Calculated properties

Sc17BaB36 [R-3m], no spin | r²SCAN | mass density: 3.83 g/cm^3 | cohesive energy Ec: 6.19 eV per atom | electronic density of states at the Fermi level N(EF): 0.341 per eV per atom
Ir7Mn [Fm-3m] | r2SCAN+rVV10 | saturation magnetization: 0.00 T | abs((N_↑ − N_↓)/(N_↑ + N_↓)) at EF: 0.00 %
Ba2CuO2Br2 [I4/mmm] | r2SCAN+rVV10 | K0: 48 GPa
HfHgF6 [R-3] | r²SCAN | formation enthalpy: -3.11 eV per atom